CaI2 on GeH
functional: HSE06 with r²SCAN's spin-orbit shift
calculated lower sheet's gap: 1.95 eV
calculated upper sheet's gap: 4.65 eV

Fm-3m Cu(110) on I41/a ZrGeO4(001), fit 3
functional: r²SCAN+rVV10
remark: this method failed a lab check: work of separation
work of separation: 1.21 J/m²

InSe(0001) (P63/mmc) grown on SiS2(100)
functional: r²SCAN+rVV10
work of separation: 0.127 J/m²
shortest distance across: 3.65 Å
interface dipole: 0.0840 eV

TiN(100) grown on HfSe3(001)
functional: r²SCAN+rVV10
remark: this method failed a lab check: work of separation
work of separation: 1.04 J/m²

Fm-3m BaSe(100) on P21/c TaON(11-1)
functional: r²SCAN+rVV10
work of separation: 0.645 J/m²
shortest distance across: 2.69 Å
interface dipole: -1.28 eV

Mo5Si3(100) grown on VNi3(001)
functional: r²SCAN+rVV10
work of separation: 5.21 J/m²
shortest distance across: 2.33 Å
contact potential: -0.517 eV

WN(0001) grown on AlGa3N4(010) [wurtzite (11-20)]
functional: r²SCAN+rVV10
remark: this method failed a lab check: work of separation
work of separation: 4.35 J/m²

zinc-blende GeSi (F-43m)
functional: evGW0
calculated band gap: 1.30 eV
measured: Si0.5Ge0.5 (alloy, amorphous): optical gap = 1.45 eV (film, hydrogenated a-Si,Ge:H, about 50 at.% Ge, glow discharge, Tauc plot)

Ni3P(110) grown on GeSb2Te4(0001)
functional: r²SCAN+rVV10
remark: this method failed a lab check: work of separation
work of separation: 0.945 J/m²

PbI2/WSeTe van der Waals heterostructure
functional: HSE06 with r²SCAN's spin-orbit shift
calculated lower sheet's gap: 1.49 eV
calculated upper sheet's gap: 2.54 eV

RuP2(010) on a SiO2(001) (P41212) substrate, coincidence cell 2
functional: r²SCAN+rVV10 with HSE06 band edges
valence offset (film less substrate): 3.53 eV
conduction offset (film less substrate): -2.98 eV

Ir(100) grown on NiO(100)
functional: r²SCAN+rVV10
shortest distance across: 2.13 Å
interface dipole: 1.53 eV

Pm-3m SrTiO3(100) on F-43m BN(100)
functional: r²SCAN+rVV10
work of separation: 3.03 J/m²
shortest distance across: 1.37 Å
interface dipole: -0.666 eV

Al(111) grown on ZnAs(001)
functional: r²SCAN+rVV10
shortest distance across: 2.51 Å
interface dipole: -0.334 eV

CaI2(0001) grown on BaI2(001)
functional: r²SCAN+rVV10
work of separation: 0.149 J/m²
shortest distance across: 3.72 Å
interface dipole: -0.265 eV

P-4m2 Si3Ge(112) [diamond structure (110)] on P4mm BaTiO3(110), fit 2
functional: r²SCAN+rVV10 with HSE06 band edges
valence offset (film less substrate): 3.09 eV
conduction offset (film less substrate): 0.630 eV

a-TaO1.82N0.45/4H-SiC insulator-semiconductor interface
functional: DFT (r2SCAN)
remark: a learned potential made the glass
insulator density: 7.37 g/cm³
insulator's optical permittivity: 4.70

ZrSiO4(100) on a KAs(010) substrate
functional: r²SCAN+rVV10 with HSE06 band edges
valence offset (film less substrate): -5.77 eV
conduction offset (film less substrate): -0.626 eV

P63/mmc K3Sb(0001) on Fd-3m Si(111), fit 4
functional: r²SCAN+rVV10 with HSE06 band edges
valence offset (film less substrate): 0.205 eV
conduction offset (film less substrate): -0.0418 eV

TiP2S6(100) grown on Cu2ZnSnS4(100)
functional: r²SCAN+rVV10
shortest distance across: 2.19 Å

Ti2O(0001) grown on LaSe(100)
functional: r²SCAN+rVV10
work of separation: 1.91 J/m²
shortest distance across: 2.60 Å
contact potential: 2.41 eV

TiSi(210) grown on SrP(10-10)
functional: r²SCAN+rVV10
shortest distance across: 2.28 Å
interface dipole: 2.12 eV

TaS3(10-2)/ScF3(110) stack
functional: r²SCAN+rVV10 with HSE06 band edges
remark: this method failed a lab check: a barrier's change between two metals on one substrate
electron barrier: 1.52 eV
hole barrier: 7.28 eV

PbTe(100) grown on hexagonal MoS2(0001)
functional: r²SCAN+rVV10
work of separation: 0.358 J/m²
shortest distance across: 3.51 Å
interface dipole: -0.194 eV